Computed values

α-cristobalite SiO2(101) with 4.9 single silanols per nm², Sr atom (bonded to 10 C, and to 2 O of the surface) of intact adsorbed Sr(C5Me5)2, coverage 0.61 per nm²
functional: r2SCAN ΔSCF on r2SCAN+rVV10 geometries
remark: its lab check passed, but had no case like this; its calibration, in a metal, may not carry over; at best metastable, as a reacted form is lower
E_B(Sr 3d5/2) (adsorbate-free surface E_vac = 0, calibrated to one experimental line): 138.42 eV